Within optB86b-vdW, the neutral point defect Pbᵢ in rock-salt lead selenide (space group Fm3̄m, #225) (32-atom cell) is found to have a net spin magnetic moment per cell of 0.001 μ_B and a highest spin magnetic moment among all atomic sites of 0.000 μ_B.
Within DFT (PBEsol), the neutral point defect V_N in AlN (aluminum nitride) (space group F4̄3m, #216) (32-atom cell) (remark: doubtful) is found to have a net spin magnetic moment per cell of 0.000 μ_B and a highest spin magnetic moment among all atomic sites of 0.000 μ_B.
Within DFT (LDA), the point defect Fe_Mo in 2H-molybdenum disulfide (1 in 8) (remark: doubtful) is found to have a net spin magnetic moment per cell of 2 μ_B.
The neutral point defect V_Sc in ScNbO₄ (scandium niobate) (space group Pmc2₁, #26) (24-atom cell) was studied in optB86b-vdW, where its net spin magnetic moment per cell equals 3 μ_B and its highest spin magnetic moment among all atomic sites equals 0.454 μ_B.